Simulation summary

| compound | case | functional | remark | result |
|---|---|---|---|---|
| Si(100)-(2×1):H,NH₂ (one of each per dimer, NH₂ at the same end of every dimer in a row) | band of the rock of CH3 bonded to Si (the 2nd highest in wavenumber of 3 such; 2 modes per cell) at the reacting site after the step N-H* + SiMe3(NMe2) → N-SiMe3* + HNMe2, in-plane cell area of 1.2 nm² | r²SCAN+rVV10 | the product may have lower forms | intensity-weighted ⟨ν̃_harm⟩ 758 1/cm; ω_harm (D in place of H) 623 1/cm |
| hydroxylated (101) face of α-cristobalite SiO₂ with 4.9 OH nm⁻² present as single silanols | band of the O-H stretch of hydrogen-bonded OH bonded to Si (the 3rd highest in wavenumber of 3 such; one mode per cell) at the reacting site after the step O-H* + Si(nPr)(OMe)3 → O-Si(nPr)(OMe)2* + MeOH, in-plane cell area of 1.6 nm² | r²SCAN+rVV10 | such values missed their lab check in r2SCAN+rVV10; the product may have lower forms | harmonic frequency 3328 1/cm; ω_harm (D in place of H) 2430 1/cm |